* trigonal mercury zirconium titanium sulfide (HgZr₂TiS₆) (space group P3m1): r2SCAN formation energy from the elements -1.5 eV/atom
* cubic Ca₃Ir intermetallic (space group Pm-3m): PBE ρ 4.99 g/cm³, formation energy with respect to competing phases 322 meV/atom, cohesive energy E_c 3.23 eV/atom, electronic DOS g(E_F) 1.15 per eV per atom
* BaP3 (space group C2/m): r²SCAN+rVV10 ρ 3.95 g/cm³, formation energy with respect to competing phases 31 meV/atom, cohesive energy E_c 4.03 eV/atom
* CdAl2Te4 (space group I-42m): r2SCAN volume per atom 33 A^3/atom
* Ge incorporated into Al₂₆Ga₂₂N₄₈: VASP (PBEsol, Makov-Payne) depth of the thermodynamic transition level ε(+/−) -0.473 eV, effective correlation energy U 1.03 eV, defect photoionization energy 1.17 eV
* KLiO (space group Cmce): r²SCAN+rVV10 formation energy from the elements -1.6 eV/atom
* tetragonal rubidium actinium rhodium arsenide (RbAcRh₄As₄) (space group P4/mmm), (001) slab, another cut of the same face: r²SCAN+rVV10 E_surf 0.7 J/m²
* Si: the Si(001) surface with 1 B and 1 C added, structure 0f9e2d: our DFT code (PBEsol) total energy change from the initial state -1.91 eV
* trigonal lithium lanthanum iridium hydride (Li₂LaIrH₈) (space group P-3): HSE06 calculated smallest direct gap 3.43 eV
* monoclinic Fe₃AsP₂ (space group P2₁/c): r2SCAN largest site-resolved magnetic moment 1.49 μ_B, magnetic polarization J 0.00 T, Fermi-level spin polarization magnitude 0.0 %
* cubic Li₂MgPb intermetallic (space group Fm-3m), (331) slab: r2SCAN E_surf 0.6 J/m²
* orthorhombic Ca₃Pt intermetallic (space group Pnma): r2SCAN volume per atom 30 A^3/atom